Simulation summary

Compound, Space group, Case, Theory, E_vac − E_F [eV]
Ge2SiC, "R3m, no. 160", "(11-20) surface, 5.3 Å thick", LDA, 4.69